Computed values

monoclinic wolframite-type CuWO4 [P2/c], (010) surface, 16.6 Å film by DFT-HSE06 (remark: not the ground state) => average nearest-neighbour interatomic distance 1.843 Å, slab thickness between the outermost nuclei 15.69 Å, shortest interatomic contact 1.730 Å